First-principles data

the aqueous conversion of [Cu(C2H4NO2)(OH)(H2O)2] (square pyramidal, doublet, ligand bound by 1 amine N and 1 carboxyl O) to [Cu(C2H4NO2)(OH)(H2O)] (square planar, doublet, ligand bound by 1 amine N and 1 carboxyl O) (balanced by liquid water; ligand, in any protonation state: glycinate) was studied in ωB97M-V/SMD//B3LYP-D4 with no outer waters (remark: not checked against measurements), where its ΔG° at 25 °C equals -0.2 kJ mol⁻¹.